Simulation summary

rhombohedral Na2LiRhCl6 (No. 146) / MACE-MPA-0 (machine-learned potential) / formation enthalpy: -1.44 eV atom⁻¹
cubic MnNi7 (No. 225) / PBEsol / formation enthalpy: -0.03 eV atom⁻¹
tetragonal Zr2PbAsTe2 (No. 115) / LDA / formation enthalpy: -0.76 eV atom⁻¹
TiVC2 (P-6m2) / LDA / formation enthalpy: -0.48 eV atom⁻¹
cubic CaSrAgGa (No. 216) / PET-OMAD-S (machine-learned potential) / formation enthalpy: -0.29 eV atom⁻¹
rhombohedral Sc2SSe2 (No. 166) / LDA / formation enthalpy: -1.86 eV atom⁻¹
tetragonal NbMoPd (No. 129) / optB88-vdW (remark: doubtful: it includes the strain energy of another functional's geometry) / formation enthalpy: -0.18 eV atom⁻¹
orthorhombic ordered K0.5Na0.5Mg0.75Zn0.25P (No. 42) / r2SCAN / formation enthalpy: -0.71 eV atom⁻¹
rhombohedral Be4HgS5 (No. 160) / PET-MAD-S 1.6 (machine-learned potential) / formation enthalpy: -0.96 eV atom⁻¹
rhombohedral Mg3SnTe4 (No. 166) / LDA (remark: doubtful: it includes the strain energy of another functional's geometry) / formation enthalpy: -0.65 eV atom⁻¹
tetragonal ordered BeSe0.5Te0.5 (No. 122) / PBEsol / formation enthalpy: -0.56 eV atom⁻¹
tetragonal ordered Mg0.5Cd0.5S (No. 123) / MS-PBEl / formation enthalpy: -0.94 eV atom⁻¹
tetragonal Ag2Rh3Zn (No. 123) / LAK (remark: doubtful: it includes the strain energy of another functional's geometry) / formation enthalpy: 0.12 eV atom⁻¹
triclinic TiNbNi8Ga2 (No. 2) / HSE06 / formation enthalpy: -0.29 eV atom⁻¹
trigonal SrMgCu2Zn2 (No. 164) / r²SCAN+rVV10 / formation enthalpy: -0.16 eV atom⁻¹
tetragonal Na3Au2Br (No. 123) / PBEsol / formation enthalpy: -0.57 eV atom⁻¹
tetragonal Rb2N3I (No. 127) / rMS-RPBEl / formation enthalpy: -0.50 eV atom⁻¹
TbRu2B2 (I4/mmm) / r2SCAN / formation enthalpy: -0.53 eV atom⁻¹
1T-SnSe2 (P-3m1) / RPA@r²SCAN / formation enthalpy: -0.43 eV atom⁻¹; vs measured: formation enthalpy -124.7 kJ/mol (298 K)
Nb2Se5 (C2/c) / PBEsol / formation enthalpy: -0.53 eV atom⁻¹
orthorhombic ordered In0.25Ga0.5Al0.25Sb (No. 38) / r2SCAN / formation enthalpy: -0.23 eV atom⁻¹
rhombohedral BeMg3STe3 (No. 160) / LDA / formation enthalpy: -0.82 eV atom⁻¹
orthorhombic Cd2ZnSTe2 (No. 44) / PBEsol / formation enthalpy: -0.44 eV atom⁻¹
tetragonal ordered PtIn0.5Ga0.5 (No. 123) / optPBE-vdW / formation enthalpy: -0.41 eV atom⁻¹
TaGe2 (Fddd) / HSE06 / formation enthalpy: -0.23 eV atom⁻¹
monoclinic Ca4Pt (No. 10) / r2SCAN / formation enthalpy: -0.46 eV atom⁻¹
La3ScS4 (Pm-3m) / PBEsol / formation enthalpy: -2.08 eV atom⁻¹
trigonal Ta3MoGa2C2 (No. 156) / PBEsol / formation enthalpy: -0.49 eV atom⁻¹
hexagonal NaIF2 (No. 194) / LDA / formation enthalpy: -1.97 eV atom⁻¹
tetragonal CsZnTlCl4 (No. 107) / PET-MAD-S 1.6 (machine-learned potential) / formation enthalpy: -1.60 eV atom⁻¹
Mg2Zn4Se3S2Te (P1) / r2SCAN / formation enthalpy: -1.03 eV atom⁻¹
orthorhombic TaIr (No. 63) / PBEsol+SOC (remark: doubtful: it includes the strain energy of another functional's geometry) / formation enthalpy: -0.56 eV atom⁻¹